Task: estimate the r2SCAN+rVV10 result for Ba₃ClInSe₄ in I4/mcm, tetragonal.
Answer: B/G 1.73, longitudinal sound velocity 3.60 km s⁻¹, speed of sound (transverse waves) 2.05 km s⁻¹, mean acoustic wave velocity 2.28 km s⁻¹, θD 217 K and lower limit of lattice thermal conductivity 0.44 W/mK